When caesium silver bismuth chloride double perovskite is calculated with the Bethe-Salpeter equation (on r2SCAN's bands, from G0W0's gap), the theoretical photon energy of the first bright exciton (counted from G0W0's gap) is 3.98 eV.
We ran Boltzmann transport with scattering in proportion to the density of states (r2SCAN's bands fitted to HSE06's, with spin-orbit coupling) on orthorhombic InAsSe in Pnma, no. 62 (temperature: 600, bands: hse06, doping: 19) and found that its Seebeck coefficient with 10¹⁹ electrons per cm³ at 600 K, with scattering in proportion to the density of states is -214 μV/K and its Seebeck coefficient with 10¹⁹ holes per cm³ at 600 K, with scattering in proportion to the density of states is 347 μV/K.
When Li2CaSiO4 in I-42m is calculated with DD-r2SCANH, the theoretical band gap is 9.3 eV.
When orthorhombic Ga4IrSr in Pmma, no. 51 is calculated with r2SCAN, the net magnetic moment is 0.0 μB per atom.